rev-vdW-DF2//r2SCAN+rVV10 predicts that the reaction Hf* + pyridine(g) → Hf(py)* (py = pyridine) at a top Hf atom (originally bonded to 6 F) on non-crystalline HfOF₂ (lateral cell area of 1.39 nm²) (remark: not checked against measurements; a state may be metastable; one site of one small amorphous model) has a reaction energy of the ligand's uptake of -1.22 eV.
r2SCAN+rVV10 predicts that the reaction Al* + F* + CF3COOH(g) → Al(CF3COO)* + HF(g) at a top Al atom (originally bonded to 3 F and 3 O) on fluorinated α-Al2O3(0001), with 10.2 F per nm² (in a rebuilt form of the surface, 1.37 nm² cell) (remark: not checked against measurements; the surface has many rebuilt forms, and lower ones may exist) has a reaction energy of the ligand's uptake of -0.99 eV.
RPBE//r2SCAN+rVV10 gives the reaction Ca(CO)* + CO(g) → Ca(CO)2* at a top Ca atom (originally bonded to 7 F) on CaF₂(111) surface (lateral cell area of 1.52 nm²) (remark: not checked against measurements; a state may be metastable) a reaction energy of the ligand's uptake of 2.86 eV.
ωB97M-V//r2SCAN+rVV10 predicts that the reaction Ba* + F* + HCl(g) → BaCl* + HF(g) at a top Ba atom (originally bonded to 7 F) on BaF₂(111) surface (lateral cell area of 1.48 nm²) (remark: not checked against measurements) has a reaction energy of the ligand's uptake of -0.33 eV.
HSE06-D3(BJ)//r2SCAN+rVV10 gives the reaction Zr(NMe2)2* + F* + HNMe2(g) → Zr(NMe2)3* + HF(g) at a top Zr atom (originally bonded to 6 F) on amorphous ZrF4 (1.39 nm² cell) (remark: not checked against measurements; a state may be metastable; one site of one small amorphous model) a reaction energy of the ligand's uptake of 1.16 eV.
HSE06-D3(BJ)//r2SCAN+rVV10 gives the reaction La(NH2)2* + Cl* + NH3(g) → La(NH2)3* + HCl(g) at a top La atom (originally bonded to 8 Cl) on LaCl₃(10-10) surface (lateral cell area of 1.96 nm²) (remark: not checked against measurements; a state may be metastable) a reaction energy of the ligand's uptake of 1.82 eV.
RPBE//r2SCAN+rVV10 gives the reaction Co(dmae)* + Cl* + Hdmae(g) → Co(dmae)2* + HCl(g) (dmae = 2-dimethylaminoethoxide) at a top Co atom (originally bonded to 5 Cl) on CoCl₂(10-14) surface (lateral cell area of 1.49 nm²) (remark: not checked against measurements) a reaction energy of the ligand's uptake of 0.56 eV.
rev-vdW-DF2//r2SCAN+rVV10 gives the reaction Sc(CF3COO)2* + CF3COOH(g) → Sc(CF3COO)3* + H* (on O) at a top Sc atom (originally bonded to 5 O) on bare bixbyite Sc2O3(111) (1.67 nm² cell) (remark: not checked against measurements; a state may be metastable) a reaction energy of the ligand's uptake of -2.06 eV.
r2SCAN+rVV10 predicts that the reaction Zr(OCH3)3* + F* + Si(CH3)3(OCH3)(g) → Zr(OCH3)4* + SiF(CH3)3(g) at the added Zr atom (originally bonded to 6 F) on β-ZrF4(100) with one added ZrF4 unit (1.54 nm² cell) (remark: not checked against measurements) has a reaction energy of the ligand's uptake of -0.26 eV.
RPBE//r2SCAN+rVV10 predicts that the reaction GaI2* + F* + HI(g) → GaI3* + HF(g) at the added Ga atom (originally bonded to 6 F) on GaF₃(01-12) with a single extra GaF₃ formula unit (lateral cell area of 2.01 nm²) (remark: not checked against measurements; a state may be metastable) has a reaction energy of the ligand's uptake of -0.14 eV.
RPBE//r2SCAN+rVV10 gives the reaction Hf* + Cl* + H2O(g) → Hf(OH)* + HCl(g) at a top Hf atom (originally bonded to 4 O and 3 Cl) on chlorinated m-HfO₂(-111) with 9.2 Cl/nm² (lateral cell area of 1.31 nm²) (remark: not checked against measurements; a state may be metastable; includes the strain of a crowded layer; may include a rearrangement of the surface) a reaction energy of the ligand's uptake of -1.23 eV.
rev-vdW-DF2//r2SCAN+rVV10 gives the reaction ScBr2* + F* + SiBr4(g) → ScBr3* + SiFBr3(g) at a top Sc atom (originally bonded to 6 F) on ScF3(100) at its sixfold site (1.62 nm² cell) (remark: not checked against measurements; a state may be metastable) a reaction energy of the ligand's uptake of 0.34 eV.
HSE06-D3(BJ)//r2SCAN+rVV10 predicts that the reaction Al* + TMEDA(g) → Al(TMEDA)* (TMEDA = tetramethylethylenediamine) at a top Al atom (originally bonded to 5 F) on non-crystalline AlF₃ (lateral cell area of 1.39 nm²) (remark: not checked against measurements; a state may be metastable; one site of one small amorphous model) has a reaction energy of the ligand's uptake of -1.97 eV.
HSE06-D3(BJ)//r2SCAN+rVV10 gives the reaction Sn(C2H5)* + F* + Zn(C2H5)2(g) → Sn(C2H5)2* + ZnF(C2H5)(g) at a top Sn atom (originally bonded to 5 O and 1 F) on fluorinated rutile SnO2(110), with 9.3 F per nm² (1.29 nm² cell) (remark: not checked against measurements; a state may be metastable; sensitive to the slab's thickness) a reaction energy of the ligand's uptake of 2.02 eV.
HSE06-D3(BJ)//r2SCAN+rVV10 predicts that the reaction Mg* + F* + SiCl4(g) → MgCl* + SiFCl3(g) at a top Mg atom (originally bonded to 3 O and 3 F) on fluorinated MgO(111), with 13.1 F per nm² (lateral cell area of 1.22 nm²) (remark: not checked against measurements) has a reaction energy of the ligand's uptake of 0.07 eV.
RPBE//r2SCAN+rVV10 predicts that the reaction Sn(OH)3* + F* + H2O(g) → Sn(OH)4* + HF(g) at a top Sn atom (originally bonded to 6 F) on SnF₄(001) surface (lateral cell area of 1.65 nm²) (remark: not checked against measurements; a state is an ion pair, not a neutral adsorbed molecule) has a reaction energy of the ligand's uptake of -0.14 eV.
RPBE//r2SCAN+rVV10 predicts that the reaction Zr(OH)* + F* + H2O(g) → Zr(OH)2* + HF(g) at a top Zr atom (originally bonded to 6 F; already out on the surface, 6.4 Å from its lattice site) on fluorinated monoclinic ZrO2(-111), with 18.0 F per nm² (in a rebuilt form of the surface, 1.33 nm² cell) (remark: not checked against measurements; a state may be metastable; includes a rearrangement of the surface; the surface has many rebuilt forms, and lower ones may exist; the surface is metastable, as it has a lower form) has a reaction energy of the ligand's uptake of 0.15 eV.
RPBE//r2SCAN+rVV10 gives the reaction Si(acac)3* + Hacac(g) → Si(acac)4* + H* (on O) at a top Si atom (originally bonded to 4 O) on amorphous SiO2 with 1.4 free OH per nm² (1.45 nm² cell) (remark: not checked against measurements; a state may be metastable; another Si also takes a fifth neighbour, which the equation doesn't show; crowded by its periodic images; one patch of a glass that a learned potential made; the site is in a strained three-membered ring; the surface is metastable, as it has a lower form) a reaction energy of the ligand's uptake of 0.65 eV.
ωB97M-V//r2SCAN+rVV10 gives the reaction Cr(hfac)* + F* + Hhfac(g) → Cr(hfac)2* + HF(g) at a top Cr atom (originally bonded to 5 F) on CrF₃(01-12) at its fivefold site (lateral cell area of 1.27 nm²) (remark: not checked against measurements; a state may be metastable) a reaction energy of the ligand's uptake of 0.21 eV.